DFT results

single ruthenium adatom on Co(0001) whose surface layer is a quarter Bi by transition-state theory on r2SCAN+rVV10 with RPBE's prefactor (remark: not checked against measurements; the search for paths was incomplete; the adatom is metastable, as it's lower once it enters or rearranges the surface; the added element's arrangement is assumed; the prefactor is assumed, and may be tenfold off) => surface exchange rate per path for the adatom at 25 °C 1800 s⁻¹, surface exchange rate per path for the adatom at 100 °C 120000 s⁻¹, surface exchange rate per path for the adatom at 250 °C 1.4e+07 s⁻¹, surface exchange rate per path for the adatom at 400 °C 2e+08 s⁻¹
substitutional W at the Al site 2.2 Å below the Al/Rh-terminated RhAl(110) surface by BEEF-vdW on rescaled rev-vdW-DF2 geometries (remark: the same calculation in rev-vdW-DF2 missed its lab check on pure metals) => reaction energy ΔE for host + W(s) → W-substituted host + Al(s) 2.78 eV, E_seg (vs. equivalent site 4.3 Å deep, negative when this site is preferred) -0.61 eV
clean (0001) face of Al2O3 in the alpha phase, Cl atom (bonded to Al of the surface) of reacted SiMeCl3 (split into CH3Cl2Si (on Al and O) and Cl (on Al)), coverage 0.73 per nm² by r2SCAN ΔSCF on r2SCAN+rVV10 geometries (remark: its lab check passed, but had no case like this; other products may be lower) => Cl 2p3/2 core ionization energy (relative to the vacuum level of the surface with no adsorbate, calibrated using one experimental peak) 203.01 eV
the aqueous equilibrium [Pt(H2O)4]²⁺ + SO4²⁻ ⇌ [Pt(SO4)(H2O)3] + H2O, ligand, in any protonation state: sulfate by ωB97M-V/SMD//B3LYP-D4 with 12 explicit outer waters (remark: this method missed its lab check; the method's mean absolute error on like measurements is 1.8 log units) => log10 K_assoc at T = 25 °C 3.8, ΔG°_rxn(25 °C) -21.5 kJ/mol
the gas-phase reaction CH2Br2 → CH2Br + Br by CCSD(T)//PBE0-D3(BJ) => bond dissociation enthalpy at 298 K 269.3 kJ/mol
interstitial H in amorphous In-Ga-Zn-O with an In:Ga:Zn atomic ratio of 3:1:1, charge -1, with H bonded to In at 1.87 Å, In at 1.94 Å, and 2.48 Å from the nearest O by r2SCAN meta-GGA (remark: a learned potential made the glass; this method's wavenumbers just missed their lab check) => highest-frequency H vibrational mode (harmonic) 1428 cm^-1, Bader atomic charge of H -0.43 e
gas-phase dissociative ionization e⁻ + RuCp2 → RuCp⁺ + Cp + 2 e⁻ by r2SCAN-D4//ωB97X-D3(BJ) (remark: not checked against measurements) => thermochemical threshold at 0 K 11.59 eV
fcc Cu(111) / 1 atomic plane of hcp Ti(0001) / fcc Cu(111) junction, listed from the bottom up, matched at 4:3:4 surface cells, strained by up to 0.4%, each crystal's close-packed rows turned from the last one's by 30° then 30°, the two leads twinned by DFT (PBEsol) (remark: the same calculation in r2SCAN missed its lab check; an idealized interface; a layer is distorted or partly rebuilt) => work of adhesion (between the lower Cu and the Ti) 3.60 J/m², work of adhesion Wad at the Ti/upper Cu interface 3.71 J m-2
gas-phase reaction SiCl3(CH2CH2CH3) + Si(OH)2(OSiH3)2 → Si(OH)(OSiH3)2(OSiCl2(CH2CH2CH3)) + HCl, second reactant: a molecular model of a geminal silanol; surface modeled: silica by ωB97M-V//ωB97X-D3(BJ) => Eckart tunneling correction factor for the highest transition state at 100 °C 1, Eckart tunneling correction factor for the highest transition state at 200 °C 1, Eckart tunneling correction factor for the highest transition state at 300 °C 1, Eckart tunneling correction factor for the highest transition state at 400 °C 1
AlN(0001) surface precovered with 3/4 ML NH2 and 1/4 ML NH3 atop Al, with 8.0 HF per nm² then adsorbed, 1.00 nm² cell by r2SCAN+rVV10 (remark: from a provisional projection; the polar slab has an unscreened field) => mean ICOHP of the intact Al–N back bonds before modification, for surface Al bonded to 1 F of the added atoms -5.61 eV, back-bond strength as mean ICOHP after modification, intact Al–N bonds of surface Al bonded to 1 added F -5.64 eV
the gas-phase reaction CoCp(vtms)(CO) → CoCp(vtms) + CO, vtms: vinyltrimethylsilane by ωB97M-V//PBE0-D3(BJ) (remark: this method missed its lab check; the functionals disagree widely) => bond dissociation enthalpy at 298 K 74.5 kJ/mol, ΔG (298 K, 1 bar) 21 kJ/mol, ΔG (500 K, 1 bar) -15 kJ/mol, ΔG (700 K, 1 bar) -52 kJ/mol
a Si dangling bond (backed by two O and one Si) near the interface of SiO2 on Si(110), 1.4 Å into the amorphous SiO2 from interface 1, total charge 0, reaction: Si• + HCl → Si-Cl + H by r2SCAN+rVV10 (remark: one path at one site in one model; not checked against measurements) => relative energy of the initial state (zero: separated neutral dangling bond and HCl gas molecule) 0.10 eV, energy at the top of the minimum-energy path relative to the unreacted neutral dangling bond and isolated HCl 0.70 eV, FS energy referenced to the separated reactants, neutral dangling bond and gas-phase HCl 0.07 eV, energy of the separated products relative to the separated reactants 0.17 eV
amorphous SiO2 with 4.1 OH per nm², band of the C-H stretch of CH3 bonded to C (one mode per cell) at the reacting site before the step O-H* + O-Hf(NEtMe)3* → (O)2Hf(NEtMe)2* + HNEtMe (earlier: Hf(NEtMe)4 binds at O-H and loses NEtMe as HNEtMe), 1.5 nm² cell by rev-vdW-DF2 (remark: one small patch, and a learned potential made the glass) => average length of the bonds undergoing the stretching vibration 1.102 Å
splitting of Co(C2H4)Cl* into CoCl* + C2H4* on the mixed aluminum/cobalt-terminated CoAl(110) surface by harmonic transition-state theory on rev-vdW-DF2 (remark: this method missed its lab check on barriers; the program warned about an electronic state) => log10 of the reverse reaction rate per site in s⁻¹ at unit coverages and 300 °C 5.4
gas-phase dissociation FeMe2⁺ → FeMe + CH3⁺ by ωB97M-V//ωB97X-D3(BJ) (remark: not checked against measurements) => E_diss at 0 K 4.32 eV
non-crystalline Ga2O3, O atom (neighbours Ga at 1.89 Å (which has 4 O), Ga at 1.95 Å (4 O), Ga at 1.99 Å (5 O); H at 1.54 Å; 1.54 Å from the defect) with the most spin in its sphere at interstitial H (charge 0; as H on metal; nearest metals Ga at 1.8 Å, Ga at 1.9 Å, Ga at 2.4 Å, Ga at 2.9 Å and Ga at 3.0 Å) by LAK on r2SCAN geometries (remark: a learned potential made the glass; the structure isn't a minimum in HSE06; this form is never the stable one in HSE06) => integrated s spin density within the atom's PAW sphere 0.019 electrons, atomic p spin population (PAW sphere) 0.225 electrons
interstitially incorporated Na in amorphous ZrO2, charge +1, mean over cells by RPA on r2SCAN's orbitals (remark: not checked against measurements; a learned potential made the glass; a lower path may be missing; from 1 of 3 cells) => barrier change versus r2SCAN for 10 Å migration from the most stable site -0.06 eV
2H-tungsten diselenide, interstitial B atom by DD-RSH-CAM (remark: a lower state may be missing; this method missed its lab check) => highest stable charge q 1 e, lowest stable charge state -1 e
Rh (fcc) sigma-9 (114)[1-10] symmetric tilt boundary containing Co, one solute atom per 1.23 nm² by RPBE (remark: only its sign in r2SCAN was checked against measurements; the fracture surfaces are metastable) => solute-induced change in the work of separation per solute atom in the Rice-Wang model, solute staying where cleavage leaves it (negative = embrittling) 0.08 eV
gaseous GaH3(NCMe), NCMe: acetonitrile by PBE0-D3(BJ) => Ga-H internuclear separation (center-ligand) 1.562 Å, Ga-N internuclear separation (center-ligand) 2.145 Å, IAO partial charge of the central Ga atom 0.30 e, QTAIM atomic charge q(Ga) at the central atom 1.22 e
β-Si3N4 (10-10) facet taken from the bare state to a loading of 3.0 adsorbed HCl per nm², reaction HCl(g) → HCl(surface, split or whole), 1.32 nm² cell by r2SCAN+rVV10 (remark: not checked against measurements; a rebuilt layer, which a real surface needn't reach) => mean energy of reaction for building up this coverage from zero -4.28 eV, average reaction energy from 2.3 per nm² to this coverage -3.91 eV
amorphous TiO2 with 4.1 OH per 100 Å² of surface, reaction [C2H3O2]* + HfCl4 → Cl* + [C2H3O2]HfCl3* at a full inhibitor layer of acetic acid (bound by AcOH + OH* → C2H3O2* + H2O; 4.1 per nm²), less one molecule per cell,, 1.46 nm² cell by ωB97M-V//r2SCAN+rVV10 (remark: not checked against measurements; one patch of a glass that a learned potential made) => transition-state energy relative to the separated reactants -0.33 eV, ETS − EIS, with the adsorbed state as initial state (IS) 0.92 eV, reaction energy from the separated reactants to the adsorbed products -1.44 eV
wurtzite Al0.75Sc0.25N with Y on 2.08% of the cation sites, stress-free, one quasi-random Al35Sc12YN48 cell by HSE06 hybrid DFT => longitudinal acoustic velocity along c (open circuit) 9.22 km/s
clean Ge(001)-2×1 at an in-plane strain of −3.0%, reaction AsH3(g) → AsH2* + H* (dissociative adsorption) at the two atoms of one dimer (bare Ge and bare Ge), 2.41 nm² cell by transition-state theory on r2SCAN+rVV10 (remark: this method missed its lab check on barriers) => common logarithm of the barrier-crossing frequency per free site, in s⁻¹, from the gas at 1 Torr and 300 °C 2.7, common logarithm of the barrier-crossing frequency per free site, in s⁻¹, from the gas at 1 Torr and 400 °C 2.7, common logarithm of the barrier-crossing frequency per free site, in s⁻¹, from the gas at 1 Torr and 500 °C 2.6, common logarithm of the rate constant in s⁻¹ for the adsorbed reactant to cross the barrier at 300 °C 6.4, common logarithm of the rate constant in s⁻¹ for the adsorbed reactant to cross the barrier at 400 °C 7.3, common logarithm of the rate constant in s⁻¹ for the adsorbed reactant to cross the barrier at 500 °C 7.9